Calculated properties

thorium rhodium antimonide ThRhSb (F-43m, #216), temp. 600 K | r2SCAN+rVV10 | phonon frequency below which 50% of the heat is carried for a grain size of 100 nm 69 1/cm | phonon frequency below which 90% of the heat is carried for a grain size of 100 nm 119 1/cm
cubic Hf3N4 (I-43d, #220) | r²SCAN | isotropic average of the static dielectric tensor 39.0 | mean polar phonon frequency 76 meV | ⟨ħω_ph⟩ 45 meV; vs experiment: Hf3N4 (amorphous): static permittivity = 30 (film, grown by atomic layer deposition)